| formula | case | functional | remark | result |
|---|---|---|---|---|
| breaking of the In-O bond in a cluster model of In2O3, InF2(H2O)-OIn(OH)2(H2O), on reaction with HF2⁻ in the aqueous phase | 3 further explicit waters, etchant at 1 mol/L, a path on which the metal first binds the new group | r²SCAN-D4/SMD//B3LYP-D4 | this method missed its lab check; includes the metal's uptake of water; the metal may hold too few waters; forms with a further bridge, which can be much lower, were left out | ΔG_TS4 relative to the sum of the isolated reactants (In-O scission, T = 25 °C) -69.0 kJ mol⁻¹; ΔG(separated reactants → product complex) at 25 °C -89.2 kJ mol⁻¹ |
| Si–N bond cleavage by F⁻ in the silicon nitride cluster model SiF3-N(SiH3)2 in aqueous solution | 6 further explicit waters, etchant at 1 mol/L, associative path | PBE0-D3(BJ)/SMD//B3LYP-D4 | this method missed its lab check | ΔG_TS4 relative to the sum of the isolated reactants (Si-N scission, T = 25 °C) -23.5 kJ mol⁻¹; ΔG(separated reactants → product complex) at 25 °C -54.6 kJ mol⁻¹ |
| Si–O bond cleavage in SiF3-OTi(OH)3 (titanium silicate cluster model) by HF in aqueous solution | 3 further explicit waters, etchant at 1 mol/L, associative path | ωB97M-V/SMD//B3LYP-D4 | this method missed its lab check; in ωB97M-V/SMD it lies below a neighboring minimum, so is no barrier from that side; includes the metal's uptake of water; the metal may hold too few waters; forms with a further bridge, which can be much lower, were left out | TS4 Gibbs energy ΔG referenced to the separate reactants at 25 °C (transfer of hydrogen) -12.9 kJ mol⁻¹ |
| the aqueous cleavage of the Ge-O bond of GeF3-OSi(OH)3 (a cluster model of a silicate of Ge) by HF with H3O⁺ | 3 further explicit waters, etchant at 1 mol/L, its parts already together, associative path | PBE0-D3(BJ)/SMD//B3LYP-D4 | this method missed its lab check; in ωB97M-V/SMD it lies below a neighboring minimum, so is no barrier from that side | TS4 Gibbs energy ΔG referenced to the separate reactants at 25 °C (transfer of hydrogen) -7.6 kJ mol⁻¹ |
| aqueous-phase reaction SiF3-SiF3 + OH⁻ (Si–Si cleavage, Si cluster model) | 3 further explicit waters, etchant at 1 mol/L, associative path | ωB97M-V/C-PCM//B3LYP-D4 | this method missed its lab check; in ωB97M-V/SMD it lies below a neighboring minimum, so is no barrier from that side | Gibbs energy of the fourth transition state relative to the separated reactants (Si-O forms and 2 H transfers, 25 °C) -105.5 kJ/mol |
| wet-etch hydrolysis of the Si-N bond in the nitride cluster model Si(NHSiH3)2F-NHSiH3 of silicon nitride by water with acetic acid help | 3 further explicit waters, etchant at 1 mol/L, associative path | r²SCAN-D4/SMD//B3LYP-D4 | this method missed its lab check | ΔG_TS4 relative to the sum of the isolated reactants (Si-N scission, T = 25 °C) 11.2 kJ mol⁻¹; ΔG(separated reactants → product complex) at 25 °C -13.4 kJ mol⁻¹ |
| H3PO4-promoted aqueous-phase hydrolysis of the Si-N linkage in the SiF3-NHBH2 cluster representing SiBN | 3 further explicit waters, etchant at 1 mol/L, associative path | PBE0-D3(BJ)/SMD//B3LYP-D4 | this method missed its lab check | ΔG_TS4 relative to the sum of the isolated reactants (Si-N scission, T = 25 °C) 29.1 kJ mol⁻¹; ΔG(separated reactants → product complex) at 25 °C -26.2 kJ mol⁻¹ |
| Ge-Ge bond cleavage in Ge(OH)2F-GeH3 (a cluster model of germanium) by HF2⁻ in aqueous solution | 3 further explicit waters, etchant at 1 mol/L, associative path | ωB97M-V/C-PCM//B3LYP-D4 | this method missed its lab check; in ωB97M-V/SMD it lies below a neighboring minimum, so is no barrier from that side | TS4 Gibbs energy ΔG referenced to the separate reactants at 25 °C (transfer of hydrogen) 103.3 kJ mol⁻¹ |
| solution-phase oxidation by HO2⁻ of the Si–Si linkage in SiF3–SiH3 (a cluster mimicking silicon, with water as solvent) | 3 further explicit waters, etchant at 1 mol/L, multistep oxidation | ωB97M-V/SMD//B3LYP-D4 | this method missed its lab check | Gibbs energy of the fourth transition state relative to the separated reactants (Si-O forms, Si-Si breaks, O-O breaks and H transfer, 25 °C) -15.4 kJ/mol |
| the aqueous cleavage of the Sc-O bond of Sc(OH)F(H2O)-OSc(OH)2(H2O) (a cluster model of Sc2O3) by HF2⁻ | 3 further explicit waters, etchant at 1 mol/L, a path on which the metal first binds the new group | r²SCAN-D4/SMD//B3LYP-D4 | this method missed its lab check; includes the metal's uptake of water; the metal may hold too few waters; forms with a further bridge, which can be much lower, were left out | ΔG_TS4 relative to the sum of the isolated reactants (Sc-O scission, T = 25 °C) -101.3 kJ mol⁻¹; ΔG(separated reactants → product complex) at 25 °C -128.0 kJ mol⁻¹ |
| the aqueous cleavage of the Si-N bond of SiF3-NHSiH3 (a cluster model of silicon nitride) by HF | 1 further explicit water, etchant at 1 mol/L, associative path | ωB97M-V/C-PCM//B3LYP-D4 | this method missed its lab check; no saddle was found, so a constrained structure stands in for it | ΔG_TS4 relative to the sum of the isolated reactants (Si-N scission, T = 25 °C) 10.1 kJ mol⁻¹ |
| Al–O bond-breaking reaction of the Al2O3 model cluster Al(OH)2(H2O)-OAl(OH)2(H2O) with HO2⁻ (O–O bond retained) in water | 3 further explicit waters, etchant at 1 mol/L, a path on which the metal first binds the new group | ωB97M-V/SMD//B3LYP-D4 | this method missed its lab check; includes the metal's uptake of water; the metal may hold too few waters; forms with a further bridge, which can be much lower, were left out | ΔG_TS4 relative to the sum of the isolated reactants (Al-O scission, T = 25 °C) -17.7 kJ mol⁻¹; ΔG(separated reactants → product complex) at 25 °C -40.0 kJ mol⁻¹ |